Computed values

Within r2SCAN+rVV10, Ru_Bi in tellurobismuthite (Bi₂Te₃) is found to have a distance from the Ru atom to its nearest neighbour, Te (charge +1) of 2.70 Å, a displacement of the Ru atom from the lattice site (charge +1) of 0.27 Å, a distance from the Ru atom to its nearest neighbour, Te (charge 0) of 2.69 Å, a displacement of the Ru atom from the lattice site (charge 0) of 0.29 Å, a distance from the Ru atom to its nearest neighbour, Te (charge -1) of 2.68 Å and a displacement of the Ru atom from the lattice site (charge -1) of 0.29 Å.